CuHg2GaTe4 [I-42m] was studied in mBEEF, where its theoretical electronic gap between occupied and empty levels equals 0.000 eV. Within PBEsol, Ag2BaSe4Si [I-42m] is found to have a theoretical electronic gap between occupied and empty levels of 0.142 eV. Gallium replacing tungsten in ReO3-type O3W (1 of 8 replaced) was studied in DD-RSH-CAM (remark: doubtful: the k-mesh, or the interpolation on it, may be too coarse), where its theoretical electronic gap between occupied and empty levels equals 0.460 eV. Within HSE06, germanium replacing nitrogen in cubic antiperovskite BiNSr3 (1 of 7 replaced) is found to have a theoretical electronic gap between occupied and empty levels of 0.000 eV. Within HSE06, cobalt replacing silicon (site 5 of 13) in Si13Sn3 [Cm] (1 of 26 replaced) is found to have a theoretical electronic gap between occupied and empty levels of 0.000 eV. Cl substituting for Se in NaAlSe2 [I-42d] (1 in 16) was studied in M11, where its theoretical electronic gap between occupied and empty levels equals 4.019 eV, its M_tot per cell equals 1 Bohr magnetons and its largest local magnetic moment (spin contribution) equals 0.108 Bohr magnetons. Within DD-PBE0, a neutral vacant selenium site (site 2 of 2) in Ge7S2Se2Te3 [Cm] (56-site supercell) is found to have a theoretical electronic gap between occupied and empty levels of 0.061 eV. Within MS-PBEl, a neutral vacant tin site in RuSn [Pm-3m] (32-site supercell) is found to have a theoretical electronic gap between occupied and empty levels of 0.000 eV. Oxygen replacing nitrogen (site 3 of 4) in Ga3N2P [Cm] (1 of 12 replaced) was studied in PBEsol, where its theoretical electronic gap between occupied and empty levels equals 0.000 eV. Within HSE06, cadmium replacing silver (site 2 of 2) in Ag3O8PdSc3 [C2/m] (1 of 6 replaced) is found to have a theoretical electronic gap between occupied and empty levels of 0.000 eV, a M_tot per cell of 1 Bohr magnetons and a largest local magnetic moment (spin contribution) of 0.339 Bohr magnetons. Sb substituting for S in RhSnS [P-1] (1 in 12) was studied in r²SCAN+rVV10, where its theoretical electronic gap between occupied and empty levels equals 0.000 eV. Within B1WC, nitrogen replacing oxygen (next to 2 Bi and 1 In) in BiInO4 [Cmmm] (1 of 16 replaced) (remark: doubtful: the moment doesn't fit the electron count, so bands are partly filled on this k-mesh) is found to have a theoretical electronic gap between occupied and empty levels of 0.000 eV, a M_tot per cell of 1.248 Bohr magnetons and a largest local magnetic moment (spin contribution) of 0.758 Bohr magnetons. A neutral In vacancy (site 3 of 4) in In2GaSb3 [P3m1] (36-atom cell) was studied in r2SCAN, where its theoretical electronic gap between occupied and empty levels equals 0.000 eV. A neutral aluminum antisite on the arsenic site (next to 2 Al and 2 In) in AlAsIn2Sb2 [Pm] (24-site supercell) was studied in HSE06, where its theoretical electronic gap between occupied and empty levels equals 0.000 eV. A neutral niobium antisite on the iron site in FeNb2PtSn2 [I-42d] (24-site supercell) was studied in MS1, where its theoretical electronic gap between occupied and empty levels equals 0.000 eV. Tin replacing phosphorus in BCs3P2 [C2/c] (1 of 8 replaced) was studied in RS-DDH, where its theoretical electronic gap between occupied and empty levels equals 1.301 eV, its M_tot per cell equals 1 Bohr magnetons and its largest local magnetic moment (spin contribution) equals 0.269 Bohr magnetons.